{"formula": "UCoGa", "sg": "P-62m", "case": "Hg substituting for Ga, 16.7% Hg", "xc": "PBEsol", "unit-cell parameter a [angstrom]": 6.501, "lattice constant c [angstrom]": 3.972, "average distance from the impurity site to the 12 nearest atoms [angstrom]": 2.898, "relative change in volume per atom [%]": 2.516}
{"formula": "AlB5P5As", "sg": "Pm", "case": "neutral P vacancy (site 3 of 5), 24-atom cell", "xc": "r2SCAN", "remark": "doubtful: the cell, or its vacuum, may be too small for this result", "calculated max. energy gap near EF [eV]": 0.452}
{"formula": "monoclinic Hf7TiC8", "sg": "C2/m, no. 12", "xc": "PET-MAD-S 1.6 (machine-learned potential)", "GH [GPa]": 176.6, "isotropic Young's modulus in the Voigt–Reuss–Hill (VRH) scheme [GPa]": 418.8, "Hill-averaged Poisson ratio": 0.186}
{"formula": "monoclinic FeAs4", "sg": "C2/m, no. 12", "case": "(001) facet, 13.9-Å-thick slab", "xc": "PBEsol", "E_vac − EF [eV]": 4.80}
{"formula": "monoclinic Ta3Mo", "sg": "C2/m, no. 12", "case": "(100) facet, 9.2-Å-thick slab", "xc": "PET-MAD-S 1.6 (machine-learned potential)", "surface formation energy [J m⁻²]": 2.72}
{"formula": "monoclinic In5Ga3Te4Se4", "sg": "Cm, no. 8", "case": "2D sheet, 1-layer-thick film", "xc": "r²SCAN+D3(BJ)-ATM", "cleavage energy Ecl [J m⁻²]": 0.26}
{"formula": "tetragonal VNi", "sg": "P4/nmm, no. 129", "case": "neutral vacant Ni site (Va_Ni), 32 atoms/cell", "xc": "r2SCAN", "average outward relaxation of the first-neighbor shell around the defect [angstrom]": -0.037, "maximum displacement of a host atom from its unrelaxed position [angstrom]": 0.087}
{"formula": "tetragonal SrMgPd2Ga", "sg": "I-4m2, no. 119", "xc": "r²SCAN+SOC", "mean atomic volume [Å^3/atom]": 20.9}
{"formula": "tetragonal MnAgIn2Se4", "sg": "I-42m, no. 121", "xc": "HSE06", "largest local spin magnetic moment μ_spin [μ_B]": 4.493}
{"formula": "orthorhombic KNa2P", "sg": "Pmmn, no. 59", "case": "(010) facet, 6.4-Å-thick slab", "xc": "r²SCAN+D3(BJ)", "surface formation energy [J m⁻²]": 0.44}
{"formula": "tetragonal Sc4PdGa3", "sg": "P4/mmm, no. 123", "case": "(110) facet, 9.4-Å-thick slab", "xc": "HSE12", "density of states within about 0.2 eV of the Fermi energy [states/eV per atom]": 0.445}
{"formula": "orthorhombic Cu2SiO3", "sg": "Cmc2_1, no. 36", "case": "(110) facet, 14.0-Å-thick slab", "xc": "GAM", "remark": "doubtful: it includes the strain energy of another functional's geometry", "surface formation energy [J m⁻²]": 0.40}